DFT results

Task: estimate the r2SCAN+SOC result for tetragonal CePt₂Al₂ [P4/nmm].
Answer: calculated bandgap 0.0 eV

Q: What does r2SCAN-L give for tetragonal TaIr₃Ga₂ [P4/mmm] (at 5 GPa)?
A: The calculated bandgap is 0.0 eV.

Q: What does DFT-HSE06 give for tetragonal W₂MnPtNi₂ [P4mm] (-1.6% biaxial strain in the (100) plane)?
A: The calculated bandgap is 0.0 eV.

Task: estimate the HSE06+D3 result for Hf2Sn2S7Se [P3m1].
Answer: calculated bandgap 1.5 eV

Task: estimate the DFT-HSE06 result for CeCuCd [P-62m].
Answer: calculated bandgap 0.0 eV

When SiC (6H, P63mc) is measured, the band gap is 3.02 eV (low temperature).
Q: What does DFT-HSE06 give for orthorhombic SiC [Imm2]?
A: The calculated bandgap is 0.0 eV.

In experiments on SiO2 (amorphous, fused silica), the band gap is 9.0 eV (298 K).
Q: What does DFT-HSE06 give for orthorhombic SiO₂ [P2₁2₁2₁]?
A: The calculated bandgap is 7.5 eV.

Task: estimate the GW (G₀W₀@r2SCAN) result for tetragonal Li₃NbO₄ [I4/mmm].
Answer: calculated bandgap 2.8 eV